## initially clean Si(100)-p(2×2) buckled-dimer surface with F at a coverage of 13.5 × 10¹⁴ cm⁻², one impact of a neutral 25 eV Kr atom, 0° incidence, line of flight 0.72 Å from F located 1.0 Å above the top and 1.81 Å from Si located 0.2 Å under the top, surface temperature 0 K
r2SCAN+rVV10 on r2SCAN geometries results
remark: not checked against measurements; a longer run might end differently; one trajectory, not a mean
energy of the relaxed post-impact slab and all outgoing species at rest, relative to the initial slab plus the isolated projectile: 1.75 eV

## molybdenum (110) with 0.5 monolayer of adsorbed oxygen in threefold hollow sites, forming a (2×1) superstructure, one impact of a neutral 50 eV Ar atom, incident along the surface normal, aim point 0.1 Å from the topmost Mo, trajectory 1.77 Å from one O (1.1 Å above the top) and 1.78 Å from another O (1.1 Å above the top), T = 0 K
r2SCAN+rVV10 on r2SCAN geometries results
remark: not checked against measurements; one trajectory, not a mean
energy of the relaxed post-impact slab and all outgoing species at rest, relative to the initial slab plus the isolated projectile: 0.90 eV

## (100)-oriented Si0.5Ge0.5 (2×1 surface reconstruction, termination of 1 Cl/dimer atom), one impact of a neutral 25 eV Kr atom, incident along the surface normal, on a trajectory passing 0.53 Å from the Cl atom 2.0 Å above the top and 1.22 Å from the Ge atom at the top, substrate at 0 K
RPBE on r2SCAN geometries results
remark: not checked against measurements; one trajectory, not a mean
energy of the relaxed post-impact slab and all outgoing species at rest, relative to the initial slab plus the isolated projectile: 5.12 eV

## restructured a-Si3N4 with NH2 and NH, one impact of a neutral 25 eV Cl atom, normal incidence, impact line 1.12 Å from a N atom 4.2 Å below the top and 0.41 Å from a Si atom 5.2 Å below the top, slab at 0 K
RPBE on r2SCAN geometries results
remark: not checked against measurements; one trajectory, not a mean; a learned potential made the glass
ΔE_final of the relaxed Cl-holding slab and everything that left it, at rest, relative to the untouched slab plus free Cl: -0.97 eV

## pristine ruthenium (0001) surface, one impact of a neutral 75 eV Ar atom, incident perpendicular to a 0 K slab, targeted 0.1 Å from the uppermost Ru atom, undeflected path passing 0.10 Å from a top Ru atom and 1.48 Å from one 2.0 Å below the top
PBEsol on r2SCAN geometries results
remark: not checked against measurements; not converged with the k-mesh; one trajectory, not a mean
energy of the relaxed post-impact slab and all outgoing species at rest, relative to the initial slab plus the isolated projectile: 6.50 eV

## hydroxylated monoclinic HfO2(001), with 7.6 bridging OH per nm², after adding 7.6 HF per nm², one impact of a neutral 25 eV Ar atom, incident along the normal, aimed at a point 0.1 Å from the highest Hf atom, on a line that passes 0.70 Å from F at the top and 1.99 Å from H at the top, slab at 0 K
RPBE on r2SCAN geometries results
remark: not checked against measurements; a longer run might end differently; one trajectory, not a mean
energy of the relaxed post-impact slab and all outgoing species at rest, relative to the initial slab plus the isolated projectile: 0.77 eV

## pristine copper (111) surface, one impact of a neutral 5 eV Cl atom, normal incidence, impact line 0.71 Å from one top Cu atom and 1.90 Å from another top Cu atom, slab at 0 K
r2SCAN+rVV10 on r2SCAN geometries results
remark: not checked against measurements; one trajectory, not a mean
ΔE_final of the relaxed Cl-holding slab and everything that left it, at rest, relative to the untouched slab plus free Cl: -3.51 eV

## reconstructed variant of F-bearing amorphous Al2O3, one impact of a neutral 15 eV Ar atom, incident normally, aim point 0.1 Å from the uppermost atom, F, path passing F 1.3 Å above the top at 0.07 Å and Al at the top at 0.98 Å, slab at 0 K
DFT-r2SCAN results
remark: not checked against measurements; one trajectory, not a mean; a learned potential made the glass
energy of the relaxed post-impact slab and all outgoing species at rest, relative to the initial slab plus the isolated projectile: 1.36 eV

## initially bare TiN(100), after adding 8.4 O per nm², one impact of a neutral 25 eV Ar atom, 0° incidence, line of flight 1.91 Å from O located 0.2 Å above the top and 0.89 Å from N located 2.0 Å under the top, surface temperature 0 K
r2SCAN+rVV10 on r2SCAN geometries results
remark: not checked against measurements; one trajectory, not a mean
energy of the relaxed post-impact slab and all outgoing species at rest, relative to the initial slab plus the isolated projectile: 3.23 eV

## monolayer WSe2, one impact of a neutral 25 eV Xe atom, incidence along the surface normal, lateral distance 0.51 Å to an Se at the top and 1.48 Å to a W 1.7 Å below the top, slab temperature 0 K
r2SCAN+rVV10 on r2SCAN geometries results
remark: not checked against measurements; one trajectory, not a mean
energy of the relaxed post-impact slab and all outgoing species at rest, relative to the initial slab plus the isolated projectile: 6.69 eV